- MgZnSe2 (#115), Hf substituting for Zn, chemically ordered alloy: r2SCAN+rVV10 net atomic charge of Hf from Bader analysis, defect charge state +2 2.07 e, net atomic charge of Hf from Bader analysis, defect charge state +1 1.78 e, net atomic charge of Hf from Bader analysis, defect charge state 0 1.91 e